Computed values

amorphous phase of MgSiO3, reaction Mg-O + HF → Mg-F + H-O of one molecule with one Mg-O bond, a single bond of length 2.03 Å selected for low TS energy, target Mg bound to 5 O, departing O bound to 1 Si plus 2 Mg at 132° and 134° from the bond by rev-vdW-DF2 on r²SCAN+rVV10 geometries (remark: the same calculation in r2SCAN+rVV10 missed its lab check on reaction energies; a learned potential made the glass; other bonds change too; the search is unsure in glasses with a metal; the molecule falls apart with no barrier; the attacked bond doesn't fully break) → energy of reaction from the separated gas molecule and glass, negative when energetically favored -1.09 eV
gas-phase dissociative ionization e⁻ + SnH2Ph → SnH2 + Ph⁺ + 2 e⁻ by ωB97M-V//ωB97X-D3(BJ) (remark: not checked against measurements) → minimum energy thermochemically required for the reaction at 0 K 10.24 eV
aqueous conversion of TaO(OH)3(H2O)2, H2NSO3⁻ and H⁺ into Ta(H2NSO3)(OH)4(H2O) plus H2O, ligand, in any protonation state: sulfamate by ωB97M-V/C-PCM//B3LYP-D4 with no outer waters and a literature proton hydration energy (remark: not checked against measurements, and ωB97M-V/SMD's mean absolute error on binding constants is 8.1 log units) → log10 equilibrium constant (25 °C) 5.8
beta-gallium oxide, defect pair of an O vacancy defect and a substitutional C impurity at the O site, charge +1, spin 1/2, on the O site with 3 Ga at a mean 1.91 Å and the O site with 4 Ga at a mean 2.01 Å, about Cs symmetry, nucleus: O with 4 Ga at 1.87 to 2.18 Å, 2.83 Å from the atom with the most spin, mean of 2 alike by r²SCAN on HSE06 geometries (remark: this charge is never the stable one; in a test radical the isotropic part was over 25% off the all-electron value) → ¹⁷O hyperfine coupling (Axx + Ayy + Azz)/3 -8.18 MHz, b(¹⁷O) in A∥ = a + 2b -3.14 MHz
bare (110) face of molybdenum, MoOCl4 adsorbed on a full inhibitor layer of acetic acid (bound by AcOH → C2H3O* + O* + ½ H2; 3.9 per nm²), less one molecule per cell,, 1.54 nm² supercell by transition-state theory on rev-vdW-DF2//r²SCAN+rVV10 (remark: not checked against measurements; with estimated vibrations) → Arrhenius activation energy of molecular desorption at 400 °C 2.92 eV, log10[k_des,mol (s⁻¹)] at 250 °C -10.6, log10[k_des,mol (s⁻¹)] at 400 °C -4.3, log10[k_des,mol (s⁻¹)] at 550 °C -0.3
Ru(0001), with a full layer of H in fcc hollows, surface Ru atom (bonded to 2 H and 9 Ru, and to O of the adsorbate; level with the adsorbate-free surface's top heavy atom; one of 3 alike) beside reacted CF3COOH (turned into C2H2F3O2 (with H from the slab, on Ru)), coverage 0.99 per nm² by RPBE ΔSCF on r²SCAN+rVV10 geometries (remark: its lab check passed, but had no case like this; other products may be lower) → Ru 3d5/2 binding energy (referenced to the Fermi level, calibrated to one measured line) 279.95 eV, Ru 3d5/2 binding energy shift relative to the substrate peak -0.05 eV
Mo(110) (clean) vs. a-SiO2 (4.1 OH nm⁻²), initial uptake of tricarbonyl(trimethylenemethane)ruthenium after the inhibitor acetylacetone (enol) (100 Pa; a full layer wherever it stays), precursor partial pressure 10 Pa by transition-state theory on rev-vdW-DF2//r²SCAN+rVV10 (no better than guessing on published processes) (remark: this method missed its lab check on sticking probabilities; first steps on ideal surfaces, not a film's selectivity; one patch of a glass that a learned potential made; the reference surface relaxed to a lower form; the slab has a lower form; this approach missed its lab check on selectivity; uptake on Mo(110) may be too high) → log10 uptake rate on Mo(110) minus log10 uptake rate on SiO2 at 150 °C -27.1
SiCl3I adsorbed on Si-terminated NiSi2(111) by RPBE//rev-vdW-DF2 (remark: the same calculation in rev-vdW-DF2 missed its lab check) → binding energy to the surface (negative if bound) 0.27 eV, energy of formation from HCl(g), SiH4(g), HI(g) and H2(g) -2.35 eV
bare Si(100), with buckled dimers (p(2×2)), F atom (bonded to C; one of 2 alike) of intact adsorbed CF2, coverage 0.85 per nm² by PBEsol ΔSCF on r²SCAN+rVV10 geometries → F 1s core-level binding energy (CLBE, from the surface's pre-adsorption vacuum level, aligned to one measured peak) 691.17 eV
Al(CH3) adsorbed on W(110), surface cell area 1.14 nm² by rev-vdW-DF2 (remark: not checked against measurements; a forced packing, past saturation) → E_form per adsorbate (mean, 11.4 nm⁻², reference states Al(s), CH4(g), H2(g)) -0.45 eV, E_form per adsorbate (mean, 12.3 nm⁻², reference states Al(s), CH4(g), H2(g)) -0.16 eV
the reaction cyclo[CH(O)CHCHCHCH]* → (Cp)* + O* on Ni(111) by harmonic transition-state theory on RPBE//rev-vdW-DF2 → log10 of the forward rate constant in s⁻¹ at 200 °C 8.6, log10 of the forward rate constant in s⁻¹ at 300 °C 9.4, log10 of the forward rate constant in s⁻¹ at 400 °C 10.0, log10 of the reverse rate constant in s⁻¹ at 300 °C, per site at unit coverages -0.8
isolated neutral As–Se atom pair, most stable electronic state found by scalar-relativistic r²SCAN → highest occupied orbital eigenvalue εH at 2 Å -4.48 eV
zincblende gallium arsenide, Fe interstitial, net charge: +1, number of unpaired electrons: 3 by DFT (r2SCAN) → interatomic distance r between Fe and its 4th–6th closest As atoms 2.91 angstrom, Fe–As stretching force constant for the 4th to 6th nearest As atoms 0.9 eV/Å²
adsorbate-free Rh (111) facet, C atom (bonded to N and 2 C, and to Rh of the surface; one of 2 alike) of intact adsorbed benzotriazole, surface coverage 1.01 nm⁻² by r²SCAN ΔSCF on r²SCAN+rVV10 geometries (remark: not checked against measurements) → core-level C 1s binding-energy shift (relative to C bonded to N and 2 C in gaseous benzotriazole, 1.38, 1.40 and 1.41 Å from its heavy neighbours, after adding the adsorbate-free surface's work function) -0.70 eV, initial-state part of the C 1s shift (relative to C bonded to N and 2 C in gaseous benzotriazole, 1.38, 1.40 and 1.41 Å from its heavy neighbours, after adding the adsorbate-free surface's work function) 2.15 eV, final-state (screening) part of the C 1s shift (relative to C bonded to N and 2 C in gaseous benzotriazole, 1.38, 1.40 and 1.41 Å from its heavy neighbours, after adding the adsorbate-free surface's work function) -2.85 eV
bare, unpassivated (110) RuAl, C atom (bonded to 3 H and Al, and to Ru of the surface; one of 2 alike) of intact adsorbed AlMe3, surface coverage 1.00 nm⁻² by RPBE ΔSCF on r²SCAN+rVV10 geometries (remark: not checked against measurements) → C 1s binding energy plus the adsorbate-free surface's work function, minus the 1s binding energy of C bonded to 3 H and Al in gaseous AlMe3 -1.02 eV
amorphous InGaZnO4 cooled from the melt at 3 K/ps, O atom (bonded to 1 In, 1 Ga and 2 Zn; 3.57 Å from the defect) at interstitial H (charge +1; as a hydroxyl; nearest metals Zn at 2.4 Å, Zn at 2.5 Å, In at 2.7 Å, Ga at 2.7 Å and Zn at 2.8 Å) by LAK on r²SCAN geometries (remark: such values missed their lab check; a learned potential made the glass; includes a lasting rearrangement of the glass) → NQCC C_Q for ¹⁷O 1.15 MHz
e + WF3Cl3 → F + WF2Cl3+ + 2e (dissociative ionization, gas phase) by CCSD(T)//ωB97X-D3(BJ) (remark: not checked against measurements; some of this molecule's thresholds have a large triples correction) → minimum energy thermochemically required for the reaction at 0 K 12.73 eV
the sublimation Al2(C7H16NO2)2(Me)4(s) → Al2(C7H16NO2)2(Me)4(g) (C7H16NO2 has SMILES COCCNCC(C)(C)[O-]), molecular crystal, space group P-1, 2 formula units per primitive cell by PBE0-D4//rev-vdW-DF2 (remark: the same calculation in rev-vdW-DF2 missed its lab check on differences between like compounds) → sublimation energy at 0 K without ZPE 124.9 kJ mol⁻¹, estimated sublimation enthalpy ΔH_sub at 298 K (static ΔE_sub − 2RT) 119.9 kJ mol⁻¹, ΔE_disp (D4 part of the static sublimation energy) 133.7 kJ mol⁻¹
the gas-phase reaction MnCp(CO)2(NH3) → MnCp(CO)(NH3) + CO by a collision-limit estimate on ωB97M-V//PBE0-D3(BJ) (remark: not checked against measurements; unsure, as CCSD(T) disagrees; a ground state's spin is unsure) → common logarithm of an upper bound on the high-pressure-limit rate constant in s⁻¹ at 200 °C 4.3, common logarithm of an upper bound on the high-pressure-limit rate constant in s⁻¹ at 300 °C 6.9, common logarithm of an upper bound on the high-pressure-limit rate constant in s⁻¹ at 400 °C 8.8
H-terminated GaN(0001) apart from the reaction site, reaction C2H5* + H* → C2H6(g) (recombinative desorption) at two neighbouring top atoms (Ga-C2H5 and Ga-H), 0.75 ML H coverage, 1.05 nm² surface cell by RPBE//r²SCAN+rVV10 (remark: r2SCAN+rVV10 missed its lab check on barriers) → activation barrier 2.21 eV, reverse barrier from the adsorbed products 0.72 eV
interstitial H near the interface of amorphous Hf0.5Zr0.5O2 on amorphous SiO2, 1.3 Å into the amorphous SiO2 from interface 1, bonded to 1 O at charge +1, bonded to 1 Si at charge -1 by DFT (r2SCAN) (remark: one site in one model; the H stays a proton, with its electrons on the stack's own atoms; its depth differs with its charge; the same calculation in HSE06 missed its lab check) → effective correlation energy U for defect charge q = 0 -2.81 eV
a-InGaZnO (In:Ga:Zn = 4:1:1), O atom (bonded to 2 In and 2 Zn; 2.97 Å from the defect) at an O vacancy (charge +2; the missing O was bonded to 3 In and 1 Ga; nearest metals Ga at 2.1 Å, In at 2.5 Å, In at 2.5 Å, In at 2.6 Å and Zn at 2.8 Å) by HSE06 on r²SCAN geometries (remark: such values missed their lab check; a learned potential made the glass; the sign means little, as η is near 1) → NQCC C_Q for ¹⁷O 1.51 MHz
zinc-blende GeSi [F-43m], Cd on Si's site by DD-RSH-CAM (remark: a charge may not be stable) → q_max (stable charge states) 1 e, lowest stable charge state -2 e
gas-phase reaction Al(CH3CH(CH2)CH3)2(dmap) → Al(CH3CH(CH2)CH3)(dmap) + CH3CH(CH2)CH3, dmap: 1-dimethylamino-2-propoxide by a collision-limit estimate on ωB97M(2)//PBE0-D3(BJ) with Lindemann falloff (remark: not checked against measurements) → upper bound on the rate constant as log10(k/s⁻¹), 300 °C, 100 Pa N2 -11.0